First-principles data

We ran DFT (PBEsol) on a substitutional Se impurity at the Sb site in CaLiSb (space group P4/nmm) (ε_biaxial = +1%, strain plane (001) in the ordered-cell basis, doping level 1/8) (remark: doubtful: the moment doesn't fit the electron count, so bands are partly filled on this k-mesh) and found that its net spin moment of the cell is 0.553 μB and its largest spin moment on one atom is 0.023 μB.
When CsBaI3 (space group Pnma) is calculated with WC, the volume is 47 Å³/atom.
When the (11-20) surface of MgZnSe2 (space group P3m1) (6.1 Å film) is calculated with DFT (PBEsol), the surface energy is 0.4 J/m2.
When the (10-10) facet of wurtzite aluminium nitride (space group P6_3mc) (film thickness 8.1 Å) is calculated with HSE06@PBE, the calculated band gap is 3.7 eV. As measured, bulk AlN (2H, P63mc) has a band gap of 6.2 eV (direct).
We ran DFT (PBE) on NaLiCo2O4 (space group C2/m) (remark: doubtful) and found that its hole mass (harmonic mean over directions) is 4.445 m_e.
We ran MACE-MPA-0 (machine-learned potential) on W3Zr2Si4 (space group C2/m) and found that its highest zone-centre vibration of the computed cell is 321.8 cm⁻¹.
When a neutral Se vacancy (site 2 of 3) in Bi2Sb2Se3Te3 (space group Cm) (30-atom cell, from the pure elements) is calculated with MACE-MPA-0+D3(BJ) (machine-learned potential), the formation energy is 2.0 eV.
When a 2D form of VSe2 (vanadium(IV) selenide) (space group P-3m1) (4L) is calculated with PBE+D3(BJ) (remark: not the ground state), the cleavage energy is 0.6 J/m2.
We ran DFT (r2SCAN) on the (1 1 0) facet of PbSnS2 (space group P4/mmm) (film thickness 11.7 Å) (remark: doubtful: it includes the strain energy of another functional's geometry) and found that its surface energy is 0.1 J/m2.
When the (10-10) facet of AlInCu2O4 (space group P-3m1) (film thickness 8.0 Å) is calculated with PBE+D3(BJ), the calculated band gap is 0.5 eV.
We ran SevenNet-0 (machine-learned potential) on the (0 1 0) facet of sinoite (disilicon dinitride oxide) (film thickness 11.0 Å) and found that its surface energy is 2.1 J/m2.
When the (10-10) facet of 1T-rhodium ditelluride (film thickness 16.9 Å) is calculated with DFT (PBEsol), the mean distance to the nearest neighbour is 2.595 Å, the distance between the film's outermost nuclei is 15.23 Å and the shortest distance between two atoms is 2.555 Å.